Computed values

HISS predicts that Al_In-H complex near the a-HfO<sub>2</sub>/a-In<sub>3</sub>GaZn<sub>2</sub>O<sub>8</sub> interface (at a depth of 3.3 Å in amorphous In<sub>3</sub>GaZn<sub>2</sub>O<sub>8</sub> from interface 1) (remark: one site in one model; shallow levels aren't counted; includes a wider rearrangement of the stack; its depth differs with its charge) has an equilibrium trap charge state with E<sub>F</sub> at E<sub>v</sub> of a-In<sub>3</sub>GaZn<sub>2</sub>O<sub>8</sub> of 3 e and a thermodynamically stable charge state for E<sub>F</sub> at the a-In<sub>3</sub>GaZn<sub>2</sub>O<sub>8</sub> CBM of 1 e.
HISS predicts that In vacancy in the vicinity of the a-In<sub>3</sub>GaZn<sub>2</sub>O<sub>8</sub>/a-Al<sub>2</sub>O<sub>3</sub> interface (at a depth of 2.3 Å in amorphous In<sub>3</sub>GaZn<sub>2</sub>O<sub>8</sub> from interface 1) (remark: one site in one model; shallow levels aren't counted; the defect moves or rebonds away from this site; includes a wider rearrangement of the stack) has an equilibrium trap charge state with E<sub>F</sub> at E<sub>v</sub> of a-In<sub>3</sub>GaZn<sub>2</sub>O<sub>8</sub> of 2 e and a thermodynamically stable charge state for E<sub>F</sub> at the a-In<sub>3</sub>GaZn<sub>2</sub>O<sub>8</sub> CBM of -3 e.